Formula  Symmetry  Theory  Average volume per atom [Å^3/atom]
NaCaSbO$_{4}$  Pmc2$_{1}$, no. 26  r2SCAN  13
La3Mg2SbO9  P1  r2SCAN  13
Hf$_{3}$Ni$_{3}$Pb$_{2}$Bi  Imm2, no. 44  r2SCAN  20
thallium cadmium triiodide  Pnma, no. 62  r²SCAN+rVV10  36
cesium europium chloride  Pnma, no. 62  PBE  36
HoRhSi  I4$_{1}$md, no. 109  r2SCAN  19
Ca$_{2}$BN$_{2}$(N$_{3}$)  P2/m, no. 10  r2SCAN  15
Ag$_{2}$CoI$_{4}$  I$\bar{4}$2m, no. 121  r²SCAN+U+rVV10  35